MACE-MPA-0 (machine-learned potential) run on Mn6CoNiP8 [Cm, monoclinic] finished: bulk modulus = 191 GPa
PET-OMAD-S (machine-learned potential) run on scandium(III) telluride(001) [Fddd, orthorhombic], 6.1 Å thick film finished: E_surf = 0.44 J m⁻²
DFT (PBEsol) run on Ni5Si2 [Cccm, orthorhombic], v_{Ni}^{0} (12-fold site), in the silicon-rich limit, using a cell of 28 atoms (remark: doubtful: it relaxed to a cell whose proportions differ from the given one's by over 8%) finished: E_form = 0.59 eV
r2SCAN meta-GGA run on CoInAgCu2 [Cmcm, orthorhombic] finished: theoretical Eg = 0.00 eV
N12 run on Ru4FeGa5(101) [P4/mmm, tetragonal], 11.7 Å thick film finished: mean density of states in a window of roughly ±0.2 eV centred on EF = 0.854 states/eV per atom, spin polarization near EF = -7.70 %, maximum local spin moment = 1.904 Bohr magnetons
r2SCAN meta-GGA run on Sc6CoAg2 [Amm2, orthorhombic], Zr_{Sc} (site 2 of 4), 1 of 18 replaced finished: mean density of states in a window of roughly ±0.4 eV centred on EF = 1.272 states/eV per atom
r2SCAN+D3(BJ) run on Li3OsO4(010) [C2/m, monoclinic], 5.8 Å thick film (remark: not the ground state) finished: IP = 4.86 eV
DFT (PBEsol) run on LaMnAl3 [Pm-3m, cubic], N_{i}^{0}, 40-atom supercell, elemental reference states finished: E_form = -0.89 eV
rev-vdW-DF2 run on B2PN [Amm2, orthorhombic] finished: mixing enthalpy with respect to Fmm2 BN and Fmm2 BP = 395.1 meV atom⁻¹
r2SCAN+D3(BJ) run on W2Se3Te [P2/m], sheet, 1 layer (remark: doubtful) finished: IP = 5.39 eV
HSE12s run on BeTlSbCl6 [P3, trigonal], atomically thin sheet, 2-layer stack (remark: doubtful) finished: electron affinity = 1.51 eV
r2SCAN meta-GGA run on CdCoC2O6 [R-3, rhombohedral], F_{i}^{0}, supercell size: 40 atoms finished: theoretical occupied-unoccupied gap = 0.000 eV